First-principles data

A neutral Ni vacancy (4-fold site) in Y2CoNi3Ga4 (P-4m2) (30-atom cell, from the pure elements) was studied in BEEF-vdW (remark: doubtful: it includes the strain energy of another functional's geometry), where its defect formation enthalpy ΔH_f equals 0.71 eV.
Within r2SCAN, V_{Al}^× (next to 2 As and 2 Sb) in orthorhombic Al2Ga3As3Sb2 (Imm2, orthorhombic) (30-atom cell, μ_i = μ_i(pure element)) is found to have a defect formation enthalpy ΔH_f of 3.10 eV.
Within HSE06, a neutral O interstitial in BaZn2Si2 (I4/mmm) (25-atom cell, from the pure elements) (remark: doubtful: it includes the strain energy of another functional's geometry) is found to have a defect formation enthalpy ΔH_f of -2.09 eV.
V_{S}^× (site 4 of 7) in monoclinic Re2Mo3S7Te3 (Cm, monoclinic) (30-atom cell, μ_i = μ_i(pure element)) was studied in r2SCAN+rVV10, where its defect formation enthalpy ΔH_f equals 2.42 eV.
Within HSE06, V_{Ba}^× (site 1 of 2) in tetragonal Ta2ZrBa3O9 (P4/mmm, tetragonal) (30-atom cell, μ_i = μ_i(pure element)) (remark: doubtful: it includes the strain energy of another functional's geometry) is found to have a defect formation enthalpy ΔH_f of 1.63 eV.
Within HSE06, a neutral Zn vacancy in BaZnAl3 (I4mm) (45-atom cell, from the pure elements) (remark: doubtful: it includes the strain energy of another functional's geometry) is found to have a defect formation enthalpy ΔH_f of 1.47 eV.
V_{Ga}^× (next to 2 As, 1 P and 1 Sb) in monoclinic Ga6PAs4Sb (Pm, monoclinic) (24-atom cell, μ_i = μ_i(pure element)) was studied in HSE06 (remark: doubtful: it includes the strain energy of another functional's geometry), where its defect formation enthalpy ΔH_f equals 3.55 eV.
B_{i}^× in tetragonal TiZr7N8 (P4/mmm, tetragonal) (32-atom cell, μ_i = μ_i(pure element)) was studied in SG4 (remark: doubtful: it includes the strain energy of another functional's geometry), where its defect formation enthalpy ΔH_f equals 3.00 eV.
Within vdW-DF-cx, V_{Y}^× (14-fold site) in hexagonal RuY8 (P-62m, hexagonal) (27-atom cell, Y-rich growth conditions) (remark: doubtful: it includes the strain energy of another functional's geometry) is found to have a defect formation enthalpy ΔH_f of 3.08 eV.
Al_{Fe}^× (site 2 of 2) in hexagonal AlFe6Ge (P-6m2, hexagonal) (24-atom cell, μ_i = μ_i(pure element)) was studied in HSE06 (remark: doubtful: it includes the strain energy of another functional's geometry), where its defect formation enthalpy ΔH_f equals -0.11 eV.
V_{Cu}^× (site 2 of 3) in tetragonal SnCu4Sr2Ge3 (P-4m2, tetragonal) (30-atom cell, μ_i = μ_i(pure element)) was studied in HSE06 (remark: doubtful: it includes the strain energy of another functional's geometry), where its defect formation enthalpy ΔH_f equals 1.22 eV.
Within PBEsol, V_{Mg}^× (site 1 of 3) in monoclinic Cd3Mg3S4Te2 (Pm, monoclinic) (24-atom cell, μ_i = μ_i(pure element)) is found to have a defect formation enthalpy ΔH_f of 4.45 eV.